Computed values

## Sr2SnI6 (C2/m), -1.5% biaxial strain in the (001) plane
LDA results
computed smallest direct gap: 2.485 eV

## LiMgH3 (R3c), under +1.5% shear between [11-20] and [1-100]
PBEsol results
computed smallest direct gap: 4.153 eV